Simulation summary

RuInO4(1 1 -1) slab (P2/c, No. 13) / r2SCAN / adsorption energy of whole H2 in r2SCAN -0.21 eV
Bi4ZnLa2(1 1 2) slab (P-4m2, No. 115) / r2SCAN / adsorption energy of whole H2 in r2SCAN -0.15 eV
In5CaO8(1 0 0) slab (F-43m, No. 216) / r2SCAN / adsorption energy of whole H2 in r2SCAN -0.06 eV
Mg5CuO6(1 0 -1) slab (C2/m, No. 12) / r2SCAN / adsorption energy of whole H2 in r2SCAN -0.07 eV
YP5 (P21/m), (10-1) surface / r2SCAN / adsorption energy of whole H2 in r2SCAN -0.22 eV
InZnGeAs3(0 1 0) slab (Cm, No. 8) / r2SCAN / adsorption energy of whole H2 in r2SCAN -0.05 eV
PdYGe(0 3 1) slab (Imm2, No. 44) / r2SCAN / adsorption energy of whole H2 in r2SCAN -0.17 eV
anti-Th3P4-type Bi3Gd4(3 1 0) slab / r2SCAN / adsorption energy of whole H2 in r2SCAN -0.20 eV
LaGeSi(1 1 2) slab (I41md, No. 109) / r2SCAN / adsorption energy of whole H2 in r2SCAN -0.13 eV
monoclinic wolframite NbScO4(0 1 0) slab / r2SCAN / adsorption energy of whole H2 in r2SCAN -0.14 eV
GaInZn3O6(11-20) slab (R3m, No. 160) / r2SCAN / adsorption energy of whole H2 in r2SCAN -0.12 eV
Ta2SeS2(1 0 -1) slab (P21/m, No. 11) / r2SCAN / adsorption energy of whole H2 in r2SCAN -0.22 eV